Computed values

Q: What does DFT (PBEsol) give for monoclinic Ag₂In₂S₃Te (space group C2) (remark: doubtful: the gap is so narrow that the bands may be inverted)?
A: The hole mass (harmonic mean over directions) is 0.115 m_e.

Task: estimate the WC result for tetragonal Co₂NiTa (space group I4̄m2).
Answer: net magnetic moment 0.4 μB/atom